First-principles data

orthorhombic Tl2PtBr2Cl2 (Pmm2, #25) by r2SCAN+rVV10 -> minimum platinum–chlorine bond distance d_min 2.32 Å, minimum platinum–bromine bond distance d_min 2.43 Å, minimum thallium–chlorine bond distance d_min 3.25 Å
CrFe2Ni2 (P-1) by r2SCAN meta-GGA -> first-neighbor distance r(Ni–Ni) 2.48 Å, minimum iron–nickel bond distance d_min 2.49 Å, minimum chromium–iron bond distance d_min 2.50 Å